Calculated properties

- clean (001) face of TiSi2 in the C54 structure, surface Ti atom (bonded to 8 Si, and to O and C of the adsorbate; 0.1 Å above the adsorbate-free surface's top heavy atom) beside reacted Co(CO)3(NO) (split into C3CoO3 (on Si and Ti), N (on Si and Ti) and O (on Si and Ti)), adsorption density 0.64 nm⁻²: r2SCAN ΔSCF on r2SCAN+rVV10 geometries (remark: its lab check passed, but had no case like this; the thin slab distorts; the surface is metastable, as it has a lower form; other products may be lower) ΔBE(Ti 2p3/2) vs. the substrate peak 0.70 eV, initial-state component of the Ti 2p3/2 binding energy shift with respect to the substrate line 0.98 eV, screening component of the substrate-referenced titanium 2p3/2 binding-energy shift -0.28 eV
- bare TiN(100), surface Ti atom (bonded to H and 5 N; 0.1 Å above the adsorbate-free surface's top heavy atom) beside the adsorbed product of the step BH3 → BH2* + H*, coverage 0.86 per nm²: RPBE ΔSCF on r2SCAN+rVV10 geometries (remark: its lab check passed, but had no case like this; the product may have lower forms) ΔBE(Ti 2p3/2) vs. the substrate peak 0.14 eV
- OH-terminated m-HfO2(-111) (terminal OH: 2.3 nm⁻², bridging OH: 2.3 nm⁻²), Ti atom (bonded to 4 I, and to O of the surface) of intact adsorbed TiI4, adsorption density 0.76 nm⁻²: r2SCAN ΔSCF on r2SCAN+rVV10 geometries (remark: not checked against measurements; a bond of the surface opens; less sure, as electrons probably drifted into a level that the hole pulls down; less sure for a transition metal in a compound) core-level Ti 2p3/2 binding-energy shift (relative to Ti bonded to 4 I in gaseous titanium tetraiodide) -0.93 eV, final-state (screening) part of the Ti 2p3/2 shift (relative to Ti bonded to 4 I in gaseous titanium tetraiodide) -1.00 eV
- hydroxyl-covered anatase TiO2(001) with a terminal OH density of 4.7 × 10¹⁴ cm⁻², Ti atom (in I3Ti; bonded to 3 I, and to 2 O of the surface) of the adsorbed product of the step O-H* + TiI4 → O-TiI3* + HI, adsorption density 0.78 nm⁻²: r2SCAN ΔSCF on r2SCAN+rVV10 geometries (remark: not checked against measurements; the real surface's full reconstruction is left out; the product may have lower forms; less sure for a transition metal in a compound) core-level Ti 2p3/2 binding-energy shift (relative to Ti bonded to 4 I in gaseous titanium tetraiodide) -0.79 eV, initial-state part of the Ti 2p3/2 shift (relative to Ti bonded to 4 I in gaseous titanium tetraiodide) 0.01 eV, final-state (screening) part of the Ti 2p3/2 shift (relative to Ti bonded to 4 I in gaseous titanium tetraiodide) -0.80 eV